GGA-PBEsol gives the (010) surface of NiSn in Pnma (9.5 Å film) a DOS near E_F (about ±0.2 eV) of 0.526 states/eV per atom.

r2SCAN meta-GGA predicts that a (110)-oriented surface of ZrTiSi4 in F222 (thickness t = 6.4 Å) has a DOS near E_F (about ±0.2 eV) of 0.494 states/eV per atom.